rearranged form of bare monoclinic HfO2(001), then modified (O replaced by 2 F: 2.8 per nm²), recoil ejection of HfF2 from the surface, kick along the outward normal to the group HfF2 as a whole with ligands that it shared with its neighbours, which has 4 Hf-O and 2 F-Hf bonds to the surface and whose Hf lies 1.21 Å below the highest atom, 1.06 nm² cell at 0 K
functional: r2SCAN molecular dynamics
remark: not checked against measurements; may be off, as the trajectory didn't conserve energy well; the threshold for a recoil of one of its atoms alone could be quite different
threshold recoil energy for ejection of Hf as HfF2O: 21.1 eV

initially bare TiN(100) surface with N replaced by 2 O (5.6 per nm²), recoil ejection of TiO from the surface, kick along the outward normal to the group TiO as a whole with ligands that it shared with its neighbours, which has 1 Ti-N, 3 Ti-O and 1 O-Ti bonds to the surface and whose Ti is outermost, 0.71 nm² cell at 0 K
functional: r2SCAN molecular dynamics
remark: not checked against measurements; the threshold for a recoil of one of its atoms alone could be quite different
recoil energy threshold: 13.1 eV
threshold recoil energy as a multiple of the removal energy without relaxation: 1.02